Simulation summary

At the HSE level, Co2AgSi2 (space group P4/mbm) (on the lattice of Co2CuSi2) shows a DOS within ~0.2 eV of EF of 0.196 states/eV per atom.